Calculated properties

Formula, Space group, System, Functional, Median speed (heat carriers along the best direction) [km/s], Median lifetime (heat carriers along the best direction) [ps]
GaCrSe3, #36, at 300 kelvin, r2SCAN+rVV10, 1.8, 28